First-principles data

HSE06 on r2SCAN geometries gives an O atom (bonded to 2 In and 1 Ga; 2.96 Å from the defect) at an O vacancy holding one H (charge -1; as H on metal; the missing O was bonded to 2 In and 1 Ga; nearest metals Ga at 2.0 Å, In at 2.7 Å, In at 3.0 Å, In at 3.1 Å and In at 3.4 Å) in amorphous indium gallium zinc oxide with an atomic ratio of In:Ga:Zn = 10:1:1 (remark: such values missed their lab check; a learned potential made the glass; it may ionize in a larger cell; metals trap two of the electrons, and in HSE06 such forms are almost never as stable as charge +1; includes a lasting rearrangement of the glass) a ¹⁷O QCC (C_Q) of 5.33 MHz. LAK on r2SCAN geometries gives an O atom (bonded to 1 Ga and 2 Zn; 3.54 Å from the defect) at interstitial H (charge -1; as a hydroxyl; nearest metals Zn at 2.4 Å, Zn at 2.4 Å, In at 2.5 Å, Ga at 2.6 Å and In at 2.6 Å) in amorphous phase of InGaZnO4 (270 K/ps quench) (remark: such values missed their lab check; a learned potential made the glass; metals trap two of the electrons, and in HSE06 such forms are almost never as stable as charge +1; the sign means little, as η is near 1) a ¹⁷O QCC (C_Q) of 4.19 MHz. r²SCAN predicts that an O atom (bonded to 2 Ga and 1 Zn; to 1 In and 2 Ga without the defect; 2.55 Å from the defect) at interstitial H (charge +1; as a hydroxyl; nearest metals In at 2.5 Å, In at 2.6 Å, Zn at 2.7 Å, In at 2.8 Å and Zn at 2.8 Å) in amorphous In-Ga-Zn oxide (In:Ga:Zn = 1:1:2) (remark: such values missed their lab check; a learned potential made the glass) has a ¹⁷O QCC (C_Q) of -4.16 MHz and a quadrupole asymmetry parameter η of 0.67. r2SCAN with semicore states predicts that an O atom (bonded to 2 Ga and 1 Zn at 1.85 to 1.89 Å) in amorphous indium gallium zinc oxide with an atomic ratio of In:Ga:Zn = 4:2:3 (quenched structure 6, no defects) (remark: such values missed their lab check; a learned potential made the glass) has a ¹⁷O QCC (C_Q) of 4.82 MHz. LAK on r2SCAN geometries predicts that an O atom (bonded to 1 In and 3 Zn; 3.22 Å from the defect) at an O vacancy (charge 0; the missing O was bonded to 1 In and 3 Zn; nearest metals Zn at 1.5 Å, Zn at 1.7 Å, Zn at 1.7 Å, Zn at 2.7 Å and In at 3.0 Å) in non-crystalline In-Zn oxide of metal composition In:Zn = 1:1 (remark: such values missed their lab check; a learned potential made the glass; it may ionize in a larger cell; includes a lasting rearrangement of the glass) has a ¹⁷O QCC (C_Q) of -1.51 MHz. r²SCAN gives an O atom (bonded to 2 Ga and 1 Zn; 3.14 Å from the defect) at interstitial H (charge -1; as a hydroxyl; nearest metals Ga at 2.4 Å, Zn at 2.5 Å, Zn at 2.5 Å, Zn at 2.6 Å and Zn at 3.0 Å) in amorphous Ga-Zn oxide (Ga:Zn = 1:2) (remark: such values missed their lab check; a learned potential made the glass; it may ionize in a larger cell; metals trap two of the electrons, and in HSE06 such forms are almost never as stable as charge +1) a ¹⁷O QCC (C_Q) of 5.36 MHz and a quadrupole asymmetry parameter η of 0.46. LAK on r2SCAN geometries gives an O atom (bonded to 3 Ga; 3.25 Å from the defect) at an O vacancy (charge +2; the missing O was bonded to 1 In and 2 Ga; nearest metals Ga at 2.4 Å, In at 2.5 Å, Ga at 2.9 Å, Ga at 2.9 Å and Ga at 3.3 Å) in amorphous indium gallium zinc oxide with an atomic ratio of In:Ga:Zn = 1:4:1 (remark: such values missed their lab check; a learned potential made the glass) a ¹⁷O QCC (C_Q) of 4.20 MHz. LAK on r2SCAN geometries predicts that an O atom (bonded to 4 In at 2.12 to 2.36 Å) in amorphous In-Zn oxide (In:Zn = 5:1) (defect-free, quenched sample 1) (remark: such values missed their lab check; a learned potential made the glass) has a ¹⁷O QCC (C_Q) of 2.61 MHz.